r2SCAN+rVV10 run on bare Mo(110) surface, reaction Mo(C6H6)2 → C12H11Mo* + H* (by C-H scission) at a full inhibitor layer of (dimethylamino)trimethylsilane (bound by SiMe3(NMe2) → SiC5H14N* + ½ H2; 2.0 per nm²), surface cell area 1.54 nm² (remark: not checked against measurements; a structure isn't fully relaxed; an unconfirmed saddle; the inhibitors move aside, over an unknown barrier) finished: saddle-point energy relative to the isolated reactants = 0.38 eV, increase in TS energy caused by the inhibitor, relative to the uninhibited surface, each at its best site = 3.73 eV
transition-state theory on optB88-vdW//r2SCAN+rVV10 run on bare TiN(100), reaction [C2H3O2]* + MoOCl4 → Cl* + [C2H3O2]MoOCl3* at a full inhibitor layer of acetic acid (bound by AcOH → C2H3O2* + ½ H2; 5.6 per nm²), 1.78 nm² cell, gas at 10 Pa (remark: not checked against measurements; an unconfirmed saddle; each molecule is taken to wait as the bound ion; the adsorbed precursor is ionized, so this holds only at about one per cell; with estimated vibrations) finished: activation energy for reaction out of the adsorbed state from the Arrhenius equation at 400 °C = 2.19 eV, log10 of the first-order rate constant for reaction of the adsorbed species, in s⁻¹, at 400 °C = -5.5, log10(r_fwd / s⁻¹) per site at 400 °C, reverse reaction neglected = -5.5
HISS run on monoclinic hafnium dioxide, O-site Se (SeO), at the O site with 4 Hf neighbors (average distance 2.20 Å), spin moment 0 μB in the +6 charge state and 1 μB in the +5 charge state, with the +6 charge state in a metastable structure (remark: it has rearranged away from the named sites; one charge is never the lowest (negative U); an unsure charge correction) finished: ΔQ in the one-dimensional configuration coordinate diagram (+6/+5) = 9.24 amu^½ Å, maximum atomic displacement between charge states +6 and +5 = 0.71 Å
DFT (r2SCAN) run on Zr5CuBi3 (P63/mcm), r2SCAN structure finished: Sharvin conductance per unit area through the (0001) plane = 0.445 ×10¹⁵ S/m², Sharvin conductance per unit area through the (10-10) plane = 0.205 ×10¹⁵ S/m², Sharvin conductance per unit area through the (11-20) plane = 0.210 ×10¹⁵ S/m², Sharvin conductance per unit area through the (10-11) plane = 0.385 ×10¹⁵ S/m²